YbIn2O4 (space group C2/m), +4.5% shear strain between [0001] and [1-100] | RS-DDH (remark: 4f levels left out) | calculated band-gap energy: 2.16 eV
Ag<sub>3</sub>FrK<sub>2</sub>Sb<sub>2</sub> (space group R-3m) | DD-PBE0 | calculated band-gap energy: 1.50 eV
ordered CuGaS<sub>0.5</sub>Te<sub>1.5</sub> (space group P1), P1 atomic arrangement with 50% mixed pairs | HSE06 hybrid DFT | calculated band-gap energy: 1.47 eV
Cd<sub>2</sub>N<sub>3</sub>Ta (space group C2/m) | HSE06 hybrid DFT | calculated band-gap energy: 2.19 eV
Mn3Si (space group Pm-3n), spins ferromagnetic | DFT (PBEsol) | calculated band-gap energy: 0.00 eV; vs measured: Mn3Si (Fm-3m): band gap 0 eV (metallic, no gap)
Y6IrO12 (space group R-3), +1.5% uniaxial strain along [0001] | HSE06 hybrid DFT | calculated band-gap energy: 2.03 eV
LaRuPbSi (space group P21/m), +1% uniaxial strain along [010] | optB88-vdW | calculated band-gap energy: 0.00 eV
C<sub>6</sub>H<sub>18</sub>Si<sub>2</sub>Se (space group C2/c) | PBE0 | calculated band-gap energy: 6.16 eV
hexagonal GaInO<sub>3</sub>, [11-20], [0001] shear strain component = +2.25% | GW (G0W0@r²SCAN) | calculated band-gap energy: 3.33 eV; vs measured: unstrained GaInO3 (β-Ga2O3 type, C2/m): band gap 3.3 eV (approximate)
Ir<sub>3</sub>P<sub>2</sub> (space group P-4m2) | r2SCAN meta-GGA | calculated band-gap energy: 0.00 eV
ordered CdS<sub>0.125</sub>Se<sub>0.25</sub>Te<sub>0.625</sub> (space group Pmm2) | GAM | calculated band-gap energy: 0.49 eV
GeTiSe3 (space group R-3), at 4.5 GPa | HSE06+D3(BJ) (remark: doubtful: a missing or small moment may come from starting with too little spin, or none) | calculated band-gap energy: 0.00 eV
CoNi<sub>4</sub>Si<sub>10</sub> (space group C2/m), uniaxial strain ∥ [001]: -3%, transverse dimensions constant | DFT (PBEsol) | calculated band-gap energy: 0.00 eV
CdLi<sub>2</sub>Te<sub>2</sub> (space group P2<sub>1</sub>/m), pressure: 1 GPa | PBE0 | calculated band-gap energy: 2.18 eV
Fe<sub>2</sub>MgO<sub>9</sub>Sr<sub>3</sub> (space group P3m1) | HSE06 hybrid DFT (remark: doubtful: two programs disagree under PBEsol) | calculated band-gap energy: 1.24 eV
Al<sub>2</sub>BGaP<sub>4</sub> (space group Imm2) | HSE06 hybrid DFT | calculated band-gap energy: 0.00 eV
MoPt<sub>3</sub>Se<sub>7</sub>Te (space group P3m1), pressure: 1 GPa | MN15-L | calculated band-gap energy: 0.00 eV
CeNi<sub>2</sub>P<sub>2</sub> (space group I4/mmm), (100) biaxial strain, ε = -0.8% | r2SCAN meta-GGA | calculated band-gap energy: 0.00 eV
Au<sub>2</sub>CaSn<sub>7</sub> (space group I4/mmm), +1.5% axial strain in the [001] direction | r²SCAN+SOC | calculated band-gap energy: 0.00 eV
WReS2Te2 (space group Cm), under an applied pressure of 2 GPa | DFT-LDA | calculated band-gap energy: 0.00 eV
GeBi2Te4 (space group R-3m) | HSE06 hybrid DFT | calculated band-gap energy: 1.04 eV; vs measured: band gap 0.18 eV
Hf<sub>2</sub>Se<sub>3</sub>TaTe<sub>3</sub> (space group P3m1) | TM | calculated band-gap energy: 0.00 eV
CuHf<sub>2</sub>IrTi<sub>2</sub> (space group P4/mmm) | r²SCAN+SOC | calculated band-gap energy: 0.00 eV
Ga<sub>5</sub>MoNiTi (space group Pmm2) | DFT-LDA | calculated band-gap energy: 0.00 eV